We ran DFT (r2SCAN) on a V_Pd^{0} center (site 1 of 4) in Pd9Mg2Ca (P4/mmm) (24-atom cell) and found that its mean outward shift of the defect site's first shell of neighbours is 0.011 Å and its largest shift of a host atom is 0.020 Å.
We ran optB88-vdW on a V_Pt^{0} center (site 1 of 2) in In4Pd5Pt4 (P-1) (26-atom cell, from the pure elements) (remark: doubtful: it includes the strain energy of another functional's geometry) and found that its formation energy is 0.69 eV.
When a F_O center in BNbO4 (F-43m) (1 in 16) is calculated with hybrid DFT (HSE06) (remark: doubtful: it includes the strain energy of another functional's geometry), the substitution energy is 1.90 eV.
When a (101)-oriented Al2Ru5Ta2Ti surface (P4/mmm) (12.1 Å film) is calculated with rev-vdW-DF2 (remark: doubtful: it includes the strain energy of another functional's geometry), the surface energy is 3.18 J/m².
We ran r²SCAN+SOC on a C_i^{0} center in ZnPt6Sb (P4/mmm) (32-atom cell) and found that its density of states within about 0.4 eV of the Fermi level is 0.368 states/eV per atom.
We ran DFT (r2SCAN) on the (100) surface of Ba2HgPSb (P21/m) (7.6 Å film) and found that its ionization potential is 3.06 eV.
When Al8C2S7O (Cm) is calculated with DFT (PBEsol), the volume is 18.3 Å³ per atom.
When Zn2Ag3Mg3 (Immm) is calculated with PET-OMat-S (machine-learned potential), the formation energy is -0.17 eV per atom.
We ran DFT-LDA on CoV (Pm-3m) and found that its density of states within about 0.4 eV of the Fermi level is 1.546 states/eV per atom, its spin polarisation near the Fermi level is 24.56 % and its largest spin moment on one atom is 1.114 μB.
When a neutral Te-on-Ge antisite (site 3 of 4) in Cu2GeTe3 (P1) (24-atom cell, from the pure elements) is calculated with hybrid DFT (HSE06) (remark: doubtful: it includes the strain energy of another functional's geometry), the formation energy is 1.65 eV.
When Al3InP4 (Pmm2) is calculated with PET-OMat-S (machine-learned potential), the elastic Debye temperature is 444.3 K.
When the (101) surface of CoAuSn4 (P4/mmm) (14.8 Å film) is calculated with hybrid DFT (HSE06), the work function is 4.26 eV.